Computed values

## sodium radium phosphide (NaRaP) in P6_3/mmc, #194
HISS results
computed band gap by HISS: 1.69 eV
computed excess of the least direct gap over the band gap by HISS: 0.00 eV